With r2SCAN, we obtain for NiIr8 (I4/mmm) a free-carrier plasma frequency of 6.2 eV, a Fermi-surface rms of the electron group velocity of 0.44 ×10⁶ m/s, a N(EF) for both spins of 1.03 per eV per atom, an electron–phonon mass-enhancement parameter λ of 0.46, a transport e-ph coupling strength (λtr) of 0.48 and a median phonon energy weighted by α_tr²F(ω)/ω of 18 meV. Calculations on Sr5Te4Se (I4/mmm) with r²SCAN+rVV10 yield an average second-order on-site IFC of Sr atoms of 66 N/m, an average second-order on-site IFC of Te atoms of 72 N/m and an average second-order on-site IFC of Se atoms of 52 N/m. Calculations on mobile electrons in orthorhombic ruthenium sesquisilicide with r²SCAN + spin-orbit coupling (remark: The undoped crystal's own electrons and holes change the coefficient by 10 μV/K or more up to 10¹⁸ per cm³ at 600 K and up to 10¹⁹ at 900 K, and the second set's often at heavier doping and lower temperature too. Those values, of which some even have their sign reversed, hang on the gap, and on giving electrons and holes the same relaxation time. HSE06 gives these bands a gap of 1.08 eV) yield a thermoelectric power (TEP) at 600 K with doping of 1e+18 per cubic centimetre of -610 μV/K, a thermoelectric power (TEP) at 600 K with doping of 1e+19 per cubic centimetre of -452 μV/K, a thermoelectric power (TEP) at 600 K with doping of 1e+20 per cubic centimetre of -257 μV/K and a thermoelectric power (TEP) at 600 K with doping of 1e+21 per cubic centimetre of -82 μV/K. Calculations on Au2GaInO6 (C2/c) with r2SCAN yield an rms vibrational amplitude of Ga in the a direction at 298 K of 0.066 Å, a Ga rms displacement from equilibrium along b, ⟨u_b²⟩^(1/2), at 298 K of 0.066 Å, an rms displacement of Ga along c at 298 K of 0.078 Å, an rms vibrational amplitude of O in the a direction at 298 K of 0.073 Å, an O rms displacement from equilibrium along b, ⟨u_b²⟩^(1/2), at 298 K of 0.085 Å and an rms displacement of O along c at 298 K of 0.105 Å. With HSE06 + spin-orbit coupling, we obtain for holes in kesterite-type copper zinc germanium selenide a maximum power factor per unit relaxation time (PF/τ) for Seebeck magnitudes ≥ 100 μV/K at 300 K of 7.7 ×10¹⁰ W/(m K² s). With r²SCAN+U and HSE06, we obtain for MoO6SiV2 (P1) a frequency of the most intense IR-active phonon of 564 1/cm, an integrated IR intensity (strongest peak) of 1176 km/mol, a total IR intensity of 8725 km/mol and an ωLO,max of 778 1/cm. With r2SCAN, we obtain for HfGeO4 (I41/amd) a maximum phonon frequency of 953 1/cm, an average phonon frequency ⟨ω⟩ of 401 1/cm, a Debye temp. (from avg. phonon frequency) of 769 K, a width of the widest forbidden frequency range between phonon bands of 153 1/cm, a zero-point energy of 74.5 meV/atom and a specific heat cv at 298 K of 0.345 J g⁻¹ K⁻¹. Calculations on walstromite (BaCa2O9Si3) with r2SCAN yield an ωLO,max of 1113 1/cm.